ordered Cs0.5Rb0.5Ga0.5Al0.5Se2 [C2, no. 5], point defect Be(Al) by the study of a defect (r²SCAN, against HSE06's band edges) -> dopant's formation energy in mid-gap -0.10 eV
Mn2TiO5 [C2/c, no. 15] by HSE06 -> largest atomic moment 3.24 μB, magnetisation 0.00 T, lead of parallel spins over the best other order -34 meV per magnetic atom
KAlAs4 [Pnma, no. 62] by HSE06 -> energy of formation -0.40 eV per atom
Be3BPON4 [P21] by r²SCAN+rVV10 -> hole self-trapping energy 0.20 eV, depth of the self-trapped hole's level 1.08 eV
PtCu [Fd-3m] by r2SCAN -> density 15.71 g/cm³, energy above competing phases 19 meV/atom, cohesive energy 4.95 eV/atom, states at Fermi level 0.55 per eV per atom [expt.: PtCu (hongshiite, R-3m): density 15.63 g/cm³]
LiB [R-3m] by r²SCAN+D4 -> energy of formation -0.19 eV per atom
half-Heusler ScPtSb(110) slab [F-43m, no. 216], slab: large by the study of adsorption in HSE06 (starting from r²SCAN's structures) -> adsorption energy of CO by HSE06 -1.43 eV
ullmannite-type IrSbSe [P213] by G0W0 from r²SCAN (with r²SCAN's spin-orbit coupling added) -> calculated least direct gap by G0W0 with spin-orbit coupling 1.90 eV, calculated excess of the least direct gap over the band gap by G0W0 with spin-orbit coupling 0.25 eV
CaMg3Se4 [P-3m1] by r2SCAN -> net moment 0.00 μB per atom
Mg3Mo2Al18 [Fd-3m] by r2SCAN -> energy of formation -0.16 eV per atom
Pr2Ni2I [P6_3/mmc, no. 194] by r2SCAN -> energy of formation -0.74 eV per atom
orthorhombic silver nitrate(100) slab by r²SCAN+rVV10 -> surface energy 0.35 J/m²
ordered Mn3Ge0.5Si0.5 [P4/mmm, no. 123] by r2SCAN -> energy of formation -0.22 eV per atom
YFe24Ni23 [Fmmm] by PBEsol -> shear modulus 89 GPa, Young's modulus 232 GPa
PrRhS3 [Pnma, no. 62] by r2SCAN -> volume 19.7 Å³ per atom
CuMgSe4O10 [P-1, no. 2] by r²SCAN+U+rVV10 -> calculated least direct gap 2.22 eV
LaSb3S6(001) slab [P2_1/m, no. 11] by r²SCAN+rVV10 -> surface energy 0.28 J/m²
PtHgCd2 [Fm-3m], (111) surface by r²SCAN+rVV10 -> surface energy 0.73 J/m²
barium titanium selenide [Pnma, no. 62] by the study of doping limits (r²SCAN+rVV10, against HSE06's band edges) -> p-type doping limit above the valence-band top -0.20 eV, n-type doping limit below the conduction-band bottom -0.19 eV
Zr4N5H(110) slab [I4, no. 79] by r2SCAN -> surface energy 1.70 J/m²
MnGa15As15Te [R3m] by r2SCAN -> calculated band gap 0.79 eV
In5Se [C2/m] by r²SCAN+rVV10 -> volume 26.8 Å³ per atom
PbBi(110) slab [Cmcm, no. 63] by optB86b-vdW -> surface energy 0.45 J/m²
Ba2Fe2OSe2F2 [I4/mmm, no. 139] by HSE06 -> calculated band gap 3.09 eV